When AlInScY (F-43m, #216) is calculated with r²SCAN, the Im ε_inter at ħω = 3 eV is 15 and the Im ε_inter at ħω = 5 eV is 7.0.